DFT results

| formula | system | method | remark | result |
|---|---|---|---|---|
| α-quartz SiO$_2$ | Pt interstitial defect, charge -1, spin 1/2, about C1 symmetry, nucleus: O with 2 Si at 1.60 to 1.86 Å and 1 Pt at 2.35 Å, 2.35 Å from the atom with the most spin | r²SCAN on HSE06 geometries | this charge is never the stable one | quadrupole coupling eQVzz/h of ¹⁷O 3.94 MHz; net spin on the atom (in its Voronoi cell) 0.194 electrons |
| the reaction Ru(acac)2(CO)2* → Ru(acac)(CO)2* + acac* on Ru(0001) | acac: acetylacetonate | optB88-vdW//rev-vdW-DF2 | the same calculation in rev-vdW-DF2 missed its lab check; DFT didn't follow the whole path | activation barrier from the adsorbed reactant 0.62 eV; energy of the transition state relative to the gas-phase reactant -2.14 eV |